DFT results

According to MACE-MPA-0 (machine-learned potential), orthorhombic Na2TaNbO6 in Imm2, no. 44 has a mean atomic volume of 12.9 Å³ per atom.
At the DFT-HSE06 level, trigonal Tl2SnSTe2 in P3m1, no. 156 (remark: without LO-TO splitting) shows a highest-frequency Γ mode without LO–TO splitting of 171 cm^-1.
According to DFT-HSE06, Zr4N3 in Cmmm has a mean atomic volume of 13.6 Å³ per atom.
According to MS-PBEl, triclinic YZr4O9 in P1, no. 1 (at 7.5 GPa) has a density of states within about 0.4 eV of the Fermi energy of 0.270 states/eV per atom.
At the GAM level, tetragonal La2Zn2AsSbO2 in P4mm, no. 99 (+1.6% equibiaxial strain in (001)) (remark: without LO-TO splitting) shows a highest-frequency Γ mode without LO–TO splitting of 355 cm^-1.
According to SOGGA, rhombohedral YInTe2 in R-3m, no. 166 has an arithmetic mean of the Voigt and Reuss shear moduli of 23.32 GPa, a VRH Young's modulus of 56.65 GPa, an elastic constant C11 of 58.99 GPa, an elastic constant C12 of 12.59 GPa, an elastic constant C13 of 23.40 GPa and an elastic constant C33 of 63.19 GPa.
At the PET-OMat-S (machine-learned potential) level, tetragonal MoPtNi2 in I4/mmm, no. 139 (remark: without LO-TO splitting) shows a highest-frequency Γ mode without LO–TO splitting of 224 cm^-1.
At the GFN1-xTB (tight binding) level, TiPtS2Se2 in P-3m1 (at 6 GPa) (remark: doubtful: it relaxed to a cell whose proportions differ from the given one's by over 8%) shows a density of states within about 0.2 eV of the Fermi energy of 1.184 states/eV per atom.
At the PET-OMAD-S (machine-learned potential) level, tetragonal AgCd2AlSe4 in I-42m, no. 121 shows an elastic constant C44 of 23.42 GPa, a Poisson's ratio (Voigt–Reuss–Hill average) of 0.358, a longitudinal sound velocity vl (polycrystalline) of 3.773 km/s, a polycrystalline shear wave velocity of 1.772 km/s and a Debye temperature ΘD from the average sound velocity of 200.3 K.
According to HSEsol, Cs2K2ZnP2 in R-3m (-0.75% biaxial strain in the (11-20) plane) has a computed min. direct gap of 1.835 eV.
At the DD-RSH-CAM level, trigonal MgZn2F6 in P-31m, no. 162 (at 4 GPa) shows a computed min. direct gap of 12.30 eV.
According to DFT-PBEsol, orthorhombic Sc3As2S in Immm, no. 71 (at 5 GPa) has a mean atomic volume of 18.0 Å³ per atom.
At the DFT-PBEsol level, monoclinic Ga2O3 (+3% (010) biaxial strain, out-of-plane dimension fixed) shows a computed min. direct gap of 1.810 eV. Measurements on unstrained Ga2O3 (β, C2/m) find a smallest direct gap of 4.9 eV (ARPES).
According to DFT-r2SCAN, tetragonal Sr2BaGa in P4mm, no. 99 has a lowest zone-centre optic mode frequency (negative when imaginary) of 45.86 cm^-1.
According to PBEsol+DMFT, tetragonal GaNbO4 in I-4, no. 82 (uniaxial [110] strain of +1%) has a highest long-lived on-site d-electron moment in the paramagnetic (PM) phase of 0.061 μ_B and a largest instantaneous d-shell magnetic moment of 1.388 μ_B.
According to r²SCANh+SOC, tetragonal Cs2TiBr5I in I4mm, no. 107 (+1% equibiaxial strain in (110)) has a mean atomic volume of 37.2 Å³ per atom.